Computed values

Task: estimate the PBEsol on r2SCAN+rVV10 geometries result for an m-Hf0.5Zr0.5O2 (111) slab in vacuum (P21/c, 5 cation layers) (cations ordered in alternating Hf and Zr planes, 3 H2O per surface, in-plane cell area 49 Å²) (remark: not checked against measurements; sensitive to the arrangement of H).
Answer: absolute vacuum-level difference between the two surfaces 0.04 eV

Task: estimate the DFT-r2SCAN result for an H on metal at an O vacancy holding one H (charge -1; with two electrons trapped on metals) in amorphous GaZnO_x (Ga/Zn = 1/5) (remark: such values missed their lab check, which had only other elements; a learned potential made the glass; some sites may ionize in a larger cell; most sites are probably less stable than at charge +1).
Answer: ²H quadrupole coupling e²qQ/h (C_Q), average magnitude over 6 sites 0.058 MHz, lower end of the range of ²H C_Q magnitudes at 6 sites 0.038 MHz, max. absolute ²H QCC (C_Q, 6 sites) 0.095 MHz and variability (1 SD) in the magnitude of the ²H QCC (C_Q) across 6 sites 0.022 MHz

Task: estimate the ωB97M-V//ωB97X-D3(BJ) result for the gas-phase fragmentation [MoH2Cl3]⁺ (rearranged structure) → Cl⁺ + MoH2Cl2 (remark: not checked against measurements).
Answer: fragmentation energy at 0 K 7.76 eV

Task: estimate the LC-ωPBE-D3(BJ)/SMD//B3LYP-D4 result for aqueous Si-H hydrolysis of the SiGe model cluster Si(GeH3)F2-H by H2O (3 additional explicit water molecules, pure water, associative mechanism) (remark: this method missed its lab check).
Answer: activation free energy at 25 °C (largest rise from the reactants or any earlier minimum) 66.9 kJ mol⁻¹ and log10 of the pseudo-first-order Eyring rate constant per bond in s⁻¹ at 25 °C in pure water 1.1

Task: estimate the DFT-HSE06 result for a Cr substitutional on In (CrIn) in bixbyite In2O3 (Ia-3) (In site with O coordination number 6 and average bond distance 2.18 Å, supercell moment 2 μB for charge +1, 3 μB for charge 0, metastable atomic arrangement for charge +1).
Answer: (+/0) thermodynamic transition level above the valence band edge 1.00 eV and (+/0) thermodynamic transition level below the conduction band edge 1.60 eV

Q: What does HSE06 on r2SCAN geometries give for an O atom (bonded to 3 In and 1 Zn; 2.54 Å from the defect) at an O vacancy (charge 0; the missing O was bonded to 2 In and 2 Zn; nearest metals In at 1.7 Å, Zn at 1.9 Å, In at 2.1 Å, Zn at 2.1 Å and Ga at 3.4 Å) in low-density a-InGaZnO4 model with ρ = 5.24 g·cm⁻³ (remark: such values missed their lab check; a learned potential made the glass)?
A: The ¹⁷O C_Q is 2.37 MHz.

Task: estimate the a collision-limit estimate on PBE0-D3(BJ) result for the gas-phase reaction [MoI4]2 → 2 MoI4 (remark: not checked against measurements; a ground state's spin is unsure).
Answer: upper bound on log10(k∞/s⁻¹) at 200 °C 11.8 and upper bound on log10(k∞/s⁻¹) at 300 °C 13.0

Q: What does B2GP-PLYP-D3(BJ)//ωB97X-D3(BJ) give for the gas-phase dissociative electron attachment e⁻ + RuMeF2 → RuF2 + CH3⁻ (remark: not checked against measurements)?
A: The thermochemical onset at 0 K is 2.01 eV.